At the DD-PBE0 on r2SCAN geometries level, Ru_i in a-SiBCN:H (8% H) (q = 0, mean over supercells) (remark: not checked against measurements; the glass is a bond-switching model; the guest binds to a flaw of the glass in some cells; a saddle is unconfirmed; may be too low, as a lower state was found; an electronic state is unsure) shows a migration barrier over 10 Å from the lowest-energy site of 4.00 eV. According to r2SCAN on rescaled PBEsol geometries, a freestanding 2.2-nm-thick (111)-oriented thin film of Co (Fm-3m, no. 225) (number of atomic layers: 11, T: 300 K, transport axis: [1-21]) (remark: not checked against measurements) has a conductance per unit width in the ballistic limit (Fermi energy shifted by -0.2 eV) of 31.0 G₀/nm, a conductance per unit width in the ballistic limit (Fermi energy shifted by -0.1 eV) of 31.0 G₀/nm, a conductance per unit width in the ballistic limit (Fermi energy shifted by +0.1 eV) of 31.2 G₀/nm and a conductance per unit width in the ballistic limit (Fermi energy shifted by +0.2 eV) of 31.9 G₀/nm.